DFT results

With r²SCAN, we obtain for a neutral H interstitial in Ti2Au (I4/mmm) (27-atom cell) an electronic density of states near the Fermi level (within about 0.4 eV) of 0.743 states/eV per atom.

With PBEsol+D3(BJ), we obtain for SrBiO₃ (R3, rhombohedral) (remark: doubtful) an orientationally averaged effective hole mass (harmonic average) of 5.127 m₀.

Calculations on F_B in AlB2-type magnesium diboride (P6/mmm, hexagonal) (1 in 48) with PET-MAD-S 1.6 (machine-learned potential) yield a substitution energy of -1.75 eV.

Calculations on a (001)-oriented hafnium oxide surface (C2/m, monoclinic) (8.1 Å film) with TM (remark: doubtful: it includes the strain energy of another functional's geometry) yield a γ_surf of 1.56 J m-2.

With HLE17, we obtain for a two-dimensional crystal of InSbSe₃ (P3m1, trigonal) (3 layers) (remark: doubtful) an electron affinity (EA) of 5.59 eV.

Calculations on the (112̄0) surface of potassium hexafluoroiridate(V) (R3̄m, rhombohedral) (7.6 Å film) with HISS yield a maximum site-projected spin moment of 1.174 Bohr magnetons.

With GGA-PBEsol, we obtain for Ag₂HfS₂Te (C2/m, monoclinic) an orientationally averaged effective hole mass (harmonic average) of 0.304 m₀.

Calculations on the (110) surface of Ru2NiAl3 (P4/mmm) (4.2 Å film) with GGA-PBEsol yield a γ_surf of 2.45 J m-2.

Calculations on CaGa₂SnO₆ (R3̄, rhombohedral) with SevenNet-0 (machine-learned potential) yield a C44 of 31.53 GPa, a maximum phonon frequency at Γ (simulation cell) of 569.4 cm⁻¹, a Voigt-Reuss-Hill Poisson ratio ν_VRH of 0.299, a polycrystalline longitudinal sound velocity of 5.923 km/s, a polycrystalline shear wave velocity of 3.171 km/s and a Debye temperature derived from elastic moduli of 443.8 K.

Calculations on Al₁₂GeP₇As₂Sb₂ (P1, triclinic) (middle pair) with GGA-PBEsol (remark: doubtful: the reference from which the result counts may be unsound) yield a pair interaction energy (negative = attractive) of 0.105 eV.

With HSE, we obtain for a (112̄0)-oriented LuPtP surface (P6̄m2, hexagonal) (10.1 Å film) an electronic density of states near the Fermi level (within about 0.2 eV) of 0.265 states/eV per atom.

With r²SCAN, we obtain for a (110)-oriented VW₂Ge₃Si₃ surface (I4mm, tetragonal) (9.1 Å film) an average nearest-neighbour interatomic distance of 2.537 Å, a slab thickness between the outermost nuclei of 7.316 Å and a shortest interatomic distance of 2.448 Å.

With r²SCAN, we obtain for a neutral Cu vacancy in CuGaCl2I2 (P1) (36-atom cell) a maximum site-projected spin moment of 0.155 Bohr magnetons.

Calculations on a (100)-oriented Cs₅H₄Br surface (C2/m, monoclinic) (13.2 Å film) with r²SCAN yield an IP of 3.17 eV.

With SevenNet-l3i5 (machine-learned potential), we obtain for Pd_In× (14-fold site) in CaPd₆In₆ (C2/m, monoclinic) (26-atom cell, from the pure elements) a formation energy of 0.16 eV.

With GGA-PBEsol, we obtain for IrCuAl2 (Fm-3m) an electronic density of states near the Fermi level (within about 0.4 eV) of 0.374 states/eV per atom.

Calculations on the (101) surface of La4PdZn (P4/mcc) (9.3 Å film) with WC (remark: doubtful: it includes the strain energy of another functional's geometry) yield a γ_surf of 1.05 J m-2.

Calculations on Sn substituting for Fe in epsilon-FeSi (P213) (1 in 16) with GGA-PBEsol (remark: doubtful) yield a substitution energy of 3.85 eV.

With GGA-PBEsol, we obtain for a (112̄0)-oriented CdInPS surface (R3m, rhombohedral) (4.1 Å film) an electron affinity (EA) of 3.70 eV.

Calculations on Pb substituting for V in CaV2O5 (P21/m) (1 in 8) with PBEsol+DMFT yield a largest paramagnetic-state d-shell local moment at long times of 0.997 Bohr magnetons and a maximum instantaneous local moment of a d shell of 1.617 Bohr magnetons.

With r²SCAN, we obtain for a (101)-oriented MgPd₅Ag₄ surface (P4/mmm, tetragonal) (6.2 Å film) an electronic density of states near the Fermi level (within about 0.2 eV) of 0.370 states/eV per atom.

Calculations on V_Pd× (site 1 of 5) in Mn₃Pd₁₂Sb (P4/mmm, tetragonal) (32-atom cell, from the pure elements) with PET-OMat-S (machine-learned potential) yield a formation energy of 1.44 eV.

Calculations on HgZn2SSe2 (Pm) with HSE yield a calculated largest energy gap near the Fermi level of 1.280 eV and a calculated HOMO-LUMO energy gap ΔEHL of 1.280 eV.

With HSE, we obtain for a (112̄0)-oriented LaAuZnAs₂ surface (P3m1, trigonal) (8.6 Å film) a calculated electronic band gap of 1.04 eV.